First-principles data

crystal	symmetry	system	functional	remark	result
AgIn4SbSe8	R3m	-	N12	-	mean density of states in a window of roughly ±0.4 eV centred on EF 0.170 states/eV per atom
La5Pb3C	P63/mcm	-	GGA-PBEsol	-	mean density of states in a window of roughly ±0.4 eV centred on EF 0.921 states/eV per atom
L12 VCo3	-	vanadium-site iron (Fe_V), 1 in 8	r²SCAN	doubtful	mean density of states in a window of roughly ±0.4 eV centred on EF 0.762 states/eV per atom; spin polarisation near the Fermi level -81.95 %; net magnetic moment of the simulation cell (spin only) 21.19 μ_B; largest atomic spin magnetic moment 3.061 μ_B
Hf2SnSb3	P-4m2	neutral Sb vacancy (5-fold site), 24-atom cell	SCAN	-	mean density of states in a window of roughly ±0.4 eV centred on EF 0.361 states/eV per atom
Ca2Ni4ZnP3	C222	phosphorus-site sulfur (S_P) (5-fold site), 1 in 9	GGA-PBEsol	-	mean density of states in a window of roughly ±0.4 eV centred on EF 0.541 states/eV per atom
ScZrTi2P2	I4mm	phosphorus-site boron (B_P) (next to 4 Sc, 4 Ti and 1 Zr), 1 in 10	r²SCAN	-	mean density of states in a window of roughly ±0.4 eV centred on EF 0.766 states/eV per atom
Hf2Nb16C15	P1	close pair	HSE	-	mean density of states in a window of roughly ±0.4 eV centred on EF 0.258 states/eV per atom
MnCo2Ge	P4/mmm	germanium-site silicon (Si_Ge), 12.5% Si	r²SCAN	-	mean density of states in a window of roughly ±0.4 eV centred on EF 0.419 states/eV per atom; spin polarisation near the Fermi level 48.59 %; net magnetic moment of the simulation cell (spin only) 40 μ_B; largest atomic spin magnetic moment 3.253 μ_B
TaRuRhNi	Pmmm	ruthenium-site silver (Ag_Ru), 1 in 8	r²SCAN	-	mean density of states in a window of roughly ±0.4 eV centred on EF 0.708 states/eV per atom
La2AuZnSi2	P-6m2	neutral Si vacancy (next to 3 Zn), 24-atom cell	HSE	-	mean density of states in a window of roughly ±0.4 eV centred on EF 0.608 states/eV per atom
Nb3S4	P63/m	B substituting for S (6-fold site), 1 in 16	GFN1-xTB (tight binding)	-	mean density of states in a window of roughly ±0.4 eV centred on EF 1.048 states/eV per atom
Ca3Au2AgIn3	P31m	neutral antisite gold on the indium sublattice (Au_In), 27-atom cell	r²SCAN	-	mean density of states in a window of roughly ±0.4 eV centred on EF 0.472 states/eV per atom